BaMgS2 (space group Pmmn)
functional: hybrid DFT (HSE06)
enthalpy of formation: -1.94 eV per atom

monoclinic PtPdTe₂Se₂ (space group Pc, no. 7), (010) surface, t_film = 19.6 Å
functional: optPBE-vdW
E_vac − EF: 4.76 eV

rhombohedral Ti-Ir-Co compound Ti₄Ir₂Co (space group R-3m, no. 166), neutral vacancy on the titanium sublattice (7-fold site), calculated in a cell of 28 atoms
functional: DFT (r2SCAN)
average DOS within approximately ±0.4 eV of the Fermi level: 0.697 states/eV per atom
spin polarization near EF: 15.56 %
largest local magnetic moment (spin contribution): 1.422 μ_B

rhombohedral Ir-Co-Ni-Ga compound IrCo₂NiGa₄ (space group R-3m, no. 166), (11-20) surface, t_film = 10.3 Å
functional: hybrid DFT (HSE06)
theoretical band gap Eg: 0.00 eV

trigonal ordered AlAs₀.₅Sb₀.₅ (space group P3m1, no. 156), neutral vacancy on the antimony sublattice (site 1 of 2), calculated in a cell of 32 atoms
functional: DFT-PBEsol
remark: doubtful
net μ_spin per cell: 0.445 μ_B
largest local magnetic moment (spin contribution): 0.057 μ_B

CdAl4SbAs3Se (space group Pm)
functional: hybrid DFT (HSE06)
CBM effective mass: 0.15 mₑ

monoclinic La-Au-Zn compound La₈AuZn₂ (space group C2/m, no. 12), (110) surface, t_film = 10.0 Å
functional: r2SCAN+D3(BJ)
average DOS within approximately ±0.2 eV of the Fermi level: 1.218 states/eV per atom

orthorhombic Sc-Hf-Ti compound ScHfTi₆ (space group Amm2, no. 38)
functional: DFT (r2SCAN)
average DOS within approximately ±0.4 eV of the Fermi level: 1.004 states/eV per atom

tetragonal Ti-Fe compound Ti₄Fe (space group I4/m, no. 87), (100) surface, t_film = 3.5 Å
functional: DFT (r2SCAN)
average DOS within approximately ±0.2 eV of the Fermi level: 1.085 states/eV per atom

CrB-type LaGa (space group Cmcm, no. 63), (100) surface, t_film = 8.9 Å
functional: MS-PBEl
remark: doubtful: it includes the strain energy of another functional's geometry
surface energy σ: 0.97 J/m^2

trigonal ordered SnS₁.₅Te₀.₅ (space group P3m1, no. 156), bismuth-on-tellurium substitution, 1 of 4 replaced
functional: TM
average DOS within approximately ±0.4 eV of the Fermi level: 0.249 states/eV per atom

chalcopyrite CuGaSe₂, scandium-on-copper substitution, 1 of 8 replaced
functional: DFT (r2SCAN)
theoretical largest energy gap near the Fermi level: 0.520 eV
theoretical ε(lowest unoccupied) − ε(highest occupied): 0.000 eV
experiment: undoped CuGaSe2 (chalcopyrite, I-42d): band gap = 1.68 eV (300 K)